Calculated properties

r²SCAN predicts that Cu2ScZn4 in I4/mmm, No. 139 has a spectral width of the indefinite-permittivity range of 0.00 eV and an average interband contribution to Im(ε) in the 800–2500 nm range of 34.
r²SCAN predicts that AlCa2Ir2Mg in Ibam, No. 72 has a spectral width of the indefinite-permittivity range of 0.00 eV and an average interband contribution to Im(ε) in the 800–2500 nm range of 34.
r²SCAN predicts that Al2MgPd5 in Pbam, No. 55 has a spectral width of the indefinite-permittivity range of 0.00 eV and an average interband contribution to Im(ε) in the 800–2500 nm range of 53.
r²SCAN predicts that CrPd3 in I4/mmm, No. 139 has a spectral width of the indefinite-permittivity range of 0.00 eV and an average interband contribution to Im(ε) in the 800–2500 nm range of 45.
r²SCAN gives Al2Ba3Zn4 in C2/m, No. 12 a spectral width of the indefinite-permittivity range of 0.00 eV and an average interband contribution to Im(ε) in the 800–2500 nm range of 34.
r²SCAN predicts that BaMg6Sr6 in Immm, No. 71 has a spectral width of the indefinite-permittivity range of 0.00 eV and an average interband contribution to Im(ε) in the 800–2500 nm range of 28.
r²SCAN gives Al2Mg2Zn in C2/c, No. 15 a spectral width of the indefinite-permittivity range of 0.00 eV and an average interband contribution to Im(ε) in the 800–2500 nm range of 81.
r²SCAN gives AgCa2Sn8 in P4/mmm, No. 123 a spectral width of the indefinite-permittivity range of 0.00 eV and an average interband contribution to Im(ε) in the 800–2500 nm range of 77.
r²SCAN gives Ni2ZnGa2 in P4/mbm a spectral width of the indefinite-permittivity range of 0.00 eV and an average interband contribution to Im(ε) in the 800–2500 nm range of 21.
r²SCAN predicts that Ba3In2Zn2 in C2/m, No. 12 has a spectral width of the indefinite-permittivity range of 0.00 eV and an average interband contribution to Im(ε) in the 800–2500 nm range of 31.
r²SCAN predicts that CuGaLa2 in Pmmn, No. 59 has a spectral width of the indefinite-permittivity range of 0.00 eV and an average interband contribution to Im(ε) in the 800–2500 nm range of 43.
r²SCAN gives N4YZr5 in C2/m, No. 12 a spectral width of the indefinite-permittivity range of 0.00 eV and an average interband contribution to Im(ε) in the 800–2500 nm range of 26.
r²SCAN gives Ca2GaP3Pt7 in I-4m2, No. 119 a spectral width of the indefinite-permittivity range of 0.00 eV and an average interband contribution to Im(ε) in the 800–2500 nm range of 31.
r²SCAN predicts that La3Pt2Ga3 in P-62m has a spectral width of the indefinite-permittivity range of 0.00 eV and an average interband contribution to Im(ε) in the 800–2500 nm range of 48.
r²SCAN predicts that ScNi12B6 in R-3m has a spectral width of the indefinite-permittivity range of 0.00 eV and an average interband contribution to Im(ε) in the 800–2500 nm range of 44.
r²SCAN predicts that Ni2Zn3 in P4/mmm, No. 123 has a spectral width of the indefinite-permittivity range of 0.00 eV and an average interband contribution to Im(ε) in the 800–2500 nm range of 36.
r²SCAN predicts that Sc2Sn3 in Fdd2, No. 43 has a spectral width of the indefinite-permittivity range of 0.00 eV and an average interband contribution to Im(ε) in the 800–2500 nm range of 55.
r²SCAN predicts that AgAu3In4Sr2 in P-4m2, No. 115 has a spectral width of the indefinite-permittivity range of 0.00 eV and an average interband contribution to Im(ε) in the 800–2500 nm range of 31.
r²SCAN predicts that La2Cu5Zn in Cmcm has a spectral width of the indefinite-permittivity range of 0.00 eV and an average interband contribution to Im(ε) in the 800–2500 nm range of 50.
r²SCAN gives Ir3PdSb4Sr2 in P-4m2, No. 115 a spectral width of the indefinite-permittivity range of 0.00 eV and an average interband contribution to Im(ε) in the 800–2500 nm range of 34.
r²SCAN gives MgIrAl in P-62m a spectral width of the indefinite-permittivity range of 0.00 eV and an average interband contribution to Im(ε) in the 800–2500 nm range of 44.
r²SCAN predicts that Ga4Ni5V in P4/mmm, No. 123 has a spectral width of the indefinite-permittivity range of 0.00 eV and an average interband contribution to Im(ε) in the 800–2500 nm range of 27.
r²SCAN predicts that Al4Ga7Zn in P-1, No. 2 has a spectral width of the indefinite-permittivity range of 0.00 eV and an average interband contribution to Im(ε) in the 800–2500 nm range of 89.
r²SCAN gives ordered In0.6Ga0.4 in P4/mbm, No. 127 a spectral width of the indefinite-permittivity range of 0.00 eV and an average interband contribution to Im(ε) in the 800–2500 nm range of 105.